Calculated properties

crystal & symmetry & system & method & result \\
\hline
Na6Li6MgO7 & R-3 & - & r2SCAN+rVV10 & average volume per atom 11 A^3/atom \\
Co3SbTe2 & Cmcm & (110) slab & DFT (r2SCAN) & surface energy per unit area 0.8 J/m2 \\